DFT results

- Sc₇As₂Te₂ (No. 44), neutral tellurium vacancy (VTe) (7-fold site), relative to the pure elements, supercell of 33 atoms: PET-OMAD-S (machine-learned potential) energy of formation 3.7 eV
- Zr₃Co₄Ge₂Si₂ (No. 71), neutral cobalt-on-germanium antisite defect (CoGe), relative to the pure elements, supercell of 33 atoms: optB88-vdW (remark: doubtful: it includes the strain energy of another functional's geometry) energy of formation 1.4 eV